First-principles data

Crystal	Case	Method	Remark	Result
aqueous-phase deprotonation reaction [Ga(NO3)(H2O)5]²⁺ → [Ga(NO3)(OH)(H2O)4]⁺ + H⁺	ligand, in any protonation state: nitrate	LC-ωPBE-D3(BJ)/SMD//B3LYP-D4 with no outer waters and a literature proton hydration energy	the same calculation in ωB97M-V/SMD missed its lab check; the method's mean absolute error on like measurements is 4.1 log units	pKa at 25 °C -0.6
aqueous-phase deprotonation reaction [RuO(H2O)5]²⁺ → [Ru(OH)3(H2O)3]⁺ + H⁺	-	ωB97M-V/C-PCM//B3LYP-D4 with no outer waters and a literature proton hydration energy	the same calculation in ωB97M-V/SMD missed its lab check	pKa at 25 °C -9.4
aqueous-phase conversion of [Ca(HO2)(H2O)6]⁺ to [Ca(HO2)(OH)(H2O)5] with release of H⁺	ligand, in any protonation state: peroxide	PBE0-D3(BJ)/SMD//B3LYP-D4 with no outer waters and a literature proton hydration energy	the same calculation in ωB97M-V/SMD missed its lab check; the method's mean absolute error on like measurements is 4.1 log units	pKa at 25 °C 17.6
aqueous-phase conversion of [Mn(H2PO4)(H2O)5]⁺ to [Mn(HPO4)(H2O)5] with release of H⁺	ligand, in any protonation state: phosphate	r²SCAN-D4/SMD//B3LYP-D4 with 12 explicit outer waters	the same calculation in ωB97M-V/SMD missed its lab check; the method's mean absolute error on like measurements is 2.6 log units	pKa at 25 °C 3.5
aqueous equilibrium C4H4O5²⁻ ⇌ C4H3O5³⁻ + H⁺	ligand, in any protonation state: L-malate	PBE0-D3(BJ)/SMD//B3LYP-D4 with 12 explicit outer waters	the method's mean absolute error on like measurements is 1.6 log units	pKa at 25 °C 14.0
formation of neutral [Zn(OH)2(H2O)3] plus H2O and H⁺ from the [Zn(OH)(H2O)5]⁺ cation in water	-	ωB97M-V/C-PCM//B3LYP-D4 with no outer waters and a literature proton hydration energy	the same calculation in ωB97M-V/SMD missed its lab check	pKa at 25 °C 7.4
formation of neutral [Mn(OH)2(H2O)3] plus H2O and H⁺ from the [Mn(OH)(H2O)5]⁺ cation in water	-	ωB97M-V/SMD//B3LYP-D4 with no outer waters and a literature proton hydration energy	this method missed its lab check; the method's mean absolute error on like measurements is 4.1 log units	pKa at 25 °C 10.5; standard Gibbs energy of reaction at 25 °C 60.0 kJ/mol
aqueous equilibrium H2P2O7²⁻ ⇌ HP2O7³⁻ + H⁺	ligand, in any protonation state: pyrophosphate	r²SCAN-D4/SMD//B3LYP-D4 with 12 explicit outer waters	the method's mean absolute error on like measurements is 2.0 log units	pKa at 25 °C 5.1
aqueous deprotonation step [NbOF(OH)3(H2O)]⁻ → [NbOF(OH)4]²⁻ + H⁺	-	LC-ωPBE-D3(BJ)/SMD//B3LYP-D4 with no outer waters and a literature proton hydration energy	the same calculation in ωB97M-V/SMD missed its lab check; the method's mean absolute error on like measurements is 4.1 log units	pKa at 25 °C 16.2
the aqueous equilibrium [Ta(O2)(OH)4(H2O)]⁻ ⇌ [Ta(O2)(OH)5]²⁻ + H⁺	ligand, in any protonation state: peroxide	LC-ωPBE-D3(BJ)/SMD//B3LYP-D4 with no outer waters and a literature proton hydration energy	the same calculation in ωB97M-V/SMD missed its lab check; the method's mean absolute error on like measurements is 4.1 log units	pKa at 25 °C 10.5
formation of the [NbO(C3H2O4)(OH)2(H2O)]⁻ anion by H⁺ release from aqueous [NbO(C3H2O4)(OH)(H2O)2]	ligand, in any protonation state: malonate	ωB97M-V/SMD//B3LYP-D4 with no outer waters and a literature proton hydration energy	this method missed its lab check; the method's mean absolute error on like measurements is 4.1 log units	pKa at 25 °C -2.9; standard Gibbs energy of reaction at 25 °C -16.6 kJ/mol
formation of the [AuCl3(OH)]⁻ anion by H⁺ release from aqueous [AuCl3(H2O)]	-	DLPNO-CCSD(T)/CBS//B3LYP-D4 plus ωB97M-V/SMD solvation with no outer waters and a literature proton hydration energy	the same calculation in ωB97M-V/SMD missed its lab check; the method's mean absolute error on like measurements is 4.4 log units	pKa at 25 °C -2.2
formation of the [Co(C3H2O4)(OH)(H2O)3]⁻ anion by H⁺ release from aqueous [Co(C3H2O4)(H2O)4]	ligand, in any protonation state: malonate	r²SCAN-D4/SMD//B3LYP-D4 with 12 explicit outer waters	the same calculation in ωB97M-V/SMD missed its lab check; the method's mean absolute error on like measurements is 2.6 log units	pKa at 25 °C 7.1
solution-phase ionization [WO2(C4H4O6)(OH)]⁻ + H2O ⇄ [WO2(C4H3O6)(OH)(H2O)]²⁻ + H⁺ (solvent: water)	ligand, in any protonation state: L-tartrate	ωB97M-V/C-PCM//B3LYP-D4 with no outer waters and a literature proton hydration energy	the same calculation in ωB97M-V/SMD missed its lab check	pKa at 25 °C 3.3
reaction C5H12NO2S⁺(aq) ⇌ C5H11NO2S(aq) + H⁺(aq)	ligand, in any protonation state: L-methioninate	PBE0-D3(BJ)/SMD//B3LYP-D4 with 12 explicit outer waters	the method's mean absolute error on like measurements is 1.6 log units	pKa at 25 °C -0.2
reaction C6H19N4⁺(aq) ⇌ C6H18N4(aq) + H⁺(aq)	ligand, in any protonation state: triethylenetetramine	DLPNO-CCSD(T)/CBS//B3LYP-D4 plus ωB97M-V/SMD solvation with no outer waters and a literature proton hydration energy	the same calculation in ωB97M-V/SMD missed its lab check; the method's mean absolute error on like measurements is 3.2 log units	pKa at 25 °C 11.3
deprotonation of aqueous [Co(C2H3N3)(H2O)5]³⁺ to give [Co(C2H3N3)(OH)(H2O)4]²⁺ and H⁺	ligand, in any protonation state: 1,2,4-triazole	PBE0-D3(BJ)/SMD//B3LYP-D4 with 12 explicit outer waters	the same calculation in ωB97M-V/SMD missed its lab check; the method's mean absolute error on like measurements is 2.2 log units	pKa at 25 °C 1.7
reversible dissociation of C3H7NO2S(aq) to C3H6NO2S⁻(aq) and H⁺(aq)	ligand, in any protonation state: L-cysteinate	ωB97M-V/C-PCM//B3LYP-D4 with no outer waters and a literature proton hydration energy	the same calculation in ωB97M-V/SMD missed its lab check	pKa at 25 °C 9.2
solution-phase ionization [TeOF5]⁻ + H2O ⇄ [TeOF5(OH)]²⁻ + H⁺ (solvent: water)	-	PBE0-D3(BJ)/SMD//B3LYP-D4 with no outer waters and a literature proton hydration energy	the same calculation in ωB97M-V/SMD missed its lab check; the method's mean absolute error on like measurements is 4.1 log units	pKa at 25 °C 18.3
reaction C2H8NO⁺(aq) ⇌ C2H7NO(aq) + H⁺(aq)	ligand, in any protonation state: ethanolamine	LC-ωPBE-D3(BJ)/SMD//B3LYP-D4 with no outer waters and a literature proton hydration energy	the same calculation in ωB97M-V/SMD missed its lab check; the method's mean absolute error on like measurements is 3.8 log units	pKa at 25 °C 10.5
formation of neutral [Pb(OH)2(H2O)2] plus H2O and H⁺ from the [Pb(OH)(H2O)4]⁺ cation in water	-	ωB97M-V/C-PCM//B3LYP-D4 with no outer waters and a literature proton hydration energy	the same calculation in ωB97M-V/SMD missed its lab check	pKa at 25 °C 6.9
formation of neutral [Co(C2O4)(H2O)4] plus H2O and H⁺ from the [Co(C2HO4)(H2O)5]⁺ cation in water	ligand, in any protonation state: oxalate	PBE0-D3(BJ)/SMD//B3LYP-D4 with no outer waters and a literature proton hydration energy	the same calculation in ωB97M-V/SMD missed its lab check; the method's mean absolute error on like measurements is 4.1 log units	pKa at 25 °C -1.3
ionization equilibrium Ti(OH)4(H2O)2 ⇄ H⁺ + TiO(OH)3⁻ + 2 H2O in aqueous medium	-	ωB97M-V/SMD//B3LYP-D4 with 12 explicit outer waters plus a DLPNO-CCSD(T) correction found without them	the same calculation in ωB97M-V/SMD missed its lab check; the method's mean absolute error on like measurements is 1.9 log units	pKa at 25 °C 0.7
formation of the [Zn(C2H5O7P2)(H2O)4]⁻ anion by H⁺ release from aqueous [Zn(C2H6O7P2)(H2O)4]	ligand, in any protonation state: 1-hydroxyethane-1,1-diphosphonate	r²SCAN-D4/SMD//B3LYP-D4 with no outer waters and a literature proton hydration energy	the same calculation in ωB97M-V/SMD missed its lab check; the method's mean absolute error on like measurements is 4.0 log units	pKa at 25 °C 3.7
conversion of aqueous [Zn(C2H8N2)(H2O)4]²⁺ to [Zn(C2H8N2)(OH)(H2O)2]⁺ and H⁺ accompanied by loss of one H2O	ligand, in any protonation state: ethylenediamine	PBE0-D3(BJ)/SMD//B3LYP-D4 with no outer waters and a literature proton hydration energy	the same calculation in ωB97M-V/SMD missed its lab check; the method's mean absolute error on like measurements is 4.1 log units	pKa at 25 °C 8.9
aqueous-phase deprotonation reaction [Ga(C6H5O2)(H2O)4]²⁺ → [Ga(C6H4O2)(H2O)4]⁺ + H⁺	ligand, in any protonation state: catecholate	DLPNO-CCSD(T)/CBS//B3LYP-D4 plus ωB97M-V/SMD solvation with no outer waters and a literature proton hydration energy	the same calculation in ωB97M-V/SMD missed its lab check; the method's mean absolute error on like measurements is 4.4 log units	pKa at 25 °C -4.9
reversible dissociation of H2SO3(aq) to HSO3⁻(aq) and H⁺(aq)	ligand, in any protonation state: sulfite	ωB97M-V/C-PCM//B3LYP-D4 with no outer waters and a literature proton hydration energy	the same calculation in ωB97M-V/SMD missed its lab check	pKa at 25 °C -0.9
conversion of aqueous [Zn(NH3)(H2O)5]²⁺ to [Zn(NH3)(OH)(H2O)3]⁺ and H⁺ accompanied by loss of one H2O	-	PBE0-D3(BJ)/SMD//B3LYP-D4 with no outer waters and a literature proton hydration energy	the same calculation in ωB97M-V/SMD missed its lab check; the method's mean absolute error on like measurements is 4.1 log units	pKa at 25 °C 8.8
deprotonation of aqueous [In(H2O)6]³⁺ to give [In(OH)(H2O)5]²⁺ and H⁺	-	ωB97M-V/SMD//B3LYP-D4 with 12 explicit outer waters	this method missed its lab check; the method's mean absolute error on like measurements is 1.6 log units	pKa at 25 °C 3.0; standard Gibbs energy of reaction at 25 °C 17.2 kJ/mol
formation of neutral [Cu(H3SiO4)(OH)(H2O)3] plus H2O and H⁺ from the [Cu(H3SiO4)(H2O)5]⁺ cation in water	ligand, in any protonation state: silicate	ωB97M-V/SMD//B3LYP-D4 with no outer waters and a literature proton hydration energy	this method missed its lab check; the method's mean absolute error on like measurements is 4.1 log units	pKa at 25 °C 5.1; standard Gibbs energy of reaction at 25 °C 29.3 kJ/mol
formation of the [SnCl3(OH)2(H2O)]⁻ anion by H⁺ release from aqueous [SnCl3(OH)(H2O)2]	-	PBE0-D3(BJ)/SMD//B3LYP-D4 with no outer waters and a literature proton hydration energy	the same calculation in ωB97M-V/SMD missed its lab check; the method's mean absolute error on like measurements is 4.1 log units	pKa at 25 °C 2.5
the aqueous equilibrium [Ga(C3H4N2)(H2O)5]³⁺ ⇌ [Ga(C3H4N2)(OH)(H2O)4]²⁺ + H⁺	ligand, in any protonation state: pyrazole	ωB97M-V/SMD//B3LYP-D4 with no outer waters and a literature proton hydration energy	this method missed its lab check; the method's mean absolute error on like measurements is 4.1 log units	pKa at 25 °C -4.5; standard Gibbs energy of reaction at 25 °C -25.9 kJ/mol